optB86b-vdW predicts that InSiS3 in R-3 has an exfoliation energy of 21.2 meV/Å².
r2SCAN meta-GGA gives La2Al2Si3 in #12 a share of the positive part of the expansion at 300 K that modes with a negative Grüneisen parameter cancel, by r2SCAN of 0.00 % and a mean linear thermal expansion at 300 K in the full quasi-harmonic approximation by r2SCAN of 10.7 10⁻⁶/K.
r2SCAN+rVV10 predicts that Na3Sn4S8 in P2/m has a spin polarisation of the current, negative for the minority spin of 0.00 %, a root-mean-square Fermi velocity of 3.54 10⁵ m/s, a lowest plasma frequency of any direction of 0.63 eV, a resistivity times mean free path of 71.0 10⁻¹⁶ Ω m², a resistivity times mean free path, along the best axis of 29.4 10⁻¹⁶ Ω m² and a resistivity times mean free path, along the worst axis of 379.6 10⁻¹⁶ Ω m².
r2SCAN+U predicts that Sr2MnZrO6 in Fm-3m has a magnetic moment of 0.00 μB/atom.
AMSET without the carriers' screening of phonons (r2SCAN's bands fitted to HSE06's, with spin-orbit coupling) predicts that AgCd2AlS4 in #121 has a mobility of electrons at 600 K by AMSET of 61 cm²/(V s), a peak power factor with electrons at 600 K by AMSET of 3.4 μW/(cm K²), a Seebeck coefficient with 10¹⁹ electrons per cm³ at 600 K by AMSET of -198 μV/K, a peak figure of merit with electrons at 600 K for an assumed lattice of 0.17, a mobility of electrons at 600 K by AMSET along the second-best axis of 59 cm²/(V s) and a rate at which polar phonons scatter electrons in the pure crystal at 600 K of 116.9 per ps.
phonons alone in r2SCAN, at 300 K predicts that Hf5NbC6 in C2/m has a mean free path of electrons at 300 K in r2SCAN of 11.6 nm.
r2SCAN+rVV10 gives Y6PoO12 in R-3 a volume of 13.8 Å³/atom.
rev-vdW-DF2 gives (XeF2)(N2O4) in #2 a formation energy of -0.43 eV/atom.
r2SCAN meta-GGA predicts that a (101) slab of LiY2AlO in #123 has a work function of 3.11 eV.
r2SCAN meta-GGA predicts that a (01-12) slab of PdTiF6 in #148 has a surface energy of 0.38 J/m2.
r2SCAN+U gives TiV2O4 in #227 a lowest optical vibration at Γ of 182 cm⁻¹.
HSE06 hybrid DFT gives Ba2CoTeO6 in #164 a computed band gap of 3.29 eV.
Boltzmann equation in the hybrid HSE06 predicts that In5P3Te3 in #7 (temperature: 300) has a mean lattice thermal conductivity at 300 K by the Boltzmann equation in HSE06 of 3.13 W/(m K), a lattice thermal conductivity in HSE06 at 300 K in the worst direction of 1.95 W/(m K), a ratio of the best direction's lattice thermal conductivity to the worst's at 300 K by the Boltzmann equation in HSE06 of 2.04, a mean width of the phonons, as a share of their frequency, at 300 K by the Boltzmann equation in HSE06 of 0.79 % and a share of the lattice thermal conductivity that is tunnelling between modes at 300 K by the Boltzmann equation in HSE06 of 2.39 %.
r2SCAN meta-GGA predicts that GdSn in #63 has a magnetic moment of 0.00 μB/atom.
r2SCAN meta-GGA predicts that Ti3Cu4Ga4 in #71 has a formation energy of -0.33 eV/atom.
r2SCAN meta-GGA predicts that cubic double perovskite Ba2ZnWO6 has a density of 7.66 g/cm³, an energy above competing phases of -18 meV/atom and a cohesive energy of 5.74 eV/atom.
r2SCAN meta-GGA predicts that BaCu2GeSe4 in #152 has an electronic permittivity by r2SCAN of 8.69.
the Boltzmann equation for a metal (r2SCAN, scaled by Ziman's formula, with PBEsol's spin-orbit correction) gives SrTa2Ir2 in #139 a phonon-limited resistivity at 77 K by Ziman's formula in r2SCAN, with any correction for spin-orbit coupling of 3.92 μΩ cm.
Boltzmann equation in r2SCAN predicts that B1 YAs (temperature: 300, grain: 20) (remark: without scattering by electrons; metallic, and in good metals electrons carry most of the heat; the lattice part leaves out scattering by electrons, so may be too high) has a mean lattice thermal conductivity at 300 K by the Boltzmann equation in r2SCAN of 38.26 W/(m K), a lattice thermal conductivity in its worst direction at 300 K by the Boltzmann equation in r2SCAN of 38.26 W/(m K), a ratio of the best direction's lattice thermal conductivity to the worst's at 300 K by the Boltzmann equation in r2SCAN of 1.00 and a mean lattice thermal conductivity in r2SCAN at 300 K in grains of 20 nm of 9.36 W/(m K).
r2SCAN+rVV10, for the best-conducting or the mean polarisation gives Ge2SbTe4 in #12 (remark: above a zero of ε1 at 0.62 eV that is too damped to count) an energy of the lowest plasmon for the best-conducting or the mean polarisation of 16.40 eV.
HSE06 hybrid DFT predicts that Be2Si2AsP3 in C2 has a magnetic moment of 0.00 μB/atom.
HSE06+D3 predicts that SmAlH6 in #166 (remark: 4f levels left out) has a computed least direct gap of 3.78 eV.
linear response in r2SCAN predicts that La2Al2Ge3 in C2/m has an electron-phonon coupling λ of 0.61.
r2SCAN, intrinsic part, bands filled at 300 K predicts that PtAg2 in #164 has a spin Hall conductivity in r2SCAN with the spin along its own flow of 209 ħ/e S/cm and a spin Hall conductivity in r2SCAN of 559 ħ/e S/cm.
B3LYP gives SiSeS in #14 (remark: without LO-TO splitting) a highest zone-center phonon of 583 cm-1.
r2SCAN meta-GGA predicts that a (011) slab of BaCd2O3 in #71 has a surface energy of 0.80 J/m2.
r2SCAN meta-GGA gives the (001) surface of Ag2Ga2Se3S in C2 a surface energy of 0.39 J/m2.
DD-r2SCANH with spin-orbit coupling predicts that ZnGeAsP in #24 has an excess of the least direct gap over the band gap by DD-r2SCANH of 0.06 eV.
Boltzmann equation in r2SCAN+rVV10 gives ordered Ag2Te0.5S2.5 in #2 (temperature: 300) a mean width of the phonons, as a share of their frequency, at 300 K by the Boltzmann equation in r2SCAN of 17.01 %.
r2SCAN meta-GGA gives the (10-12) surface of Nb2Co3Ga in P63/mmc a surface energy of 2.54 J/m2.
r2SCAN meta-GGA gives YCu4Si3 in P4/mmm a magnetic moment of 0.00 μB/atom.
HSE06 hybrid DFT predicts that PbSe in #63 has a computed band gap of 1.25 eV. When PbSe (rocksalt, Fm-3m) is measured, the band gap is 0.26 eV (direct).